First-principles data

rhombohedral Pd8GeTe2 (R3c, No. 161)
functional: r2SCAN, harmonic
single-axis r.m.s. atomic displacement √⟨u²⟩ of Te at T = 298 K (r2SCAN meta-GGA): 0.0948 Å

orthorhombic NiPd2Te2 (Ibam, No. 72)
functional: r2SCAN, harmonic
single-axis r.m.s. atomic displacement √⟨u²⟩ of Te at T = 298 K (r2SCAN meta-GGA): 0.0918 Å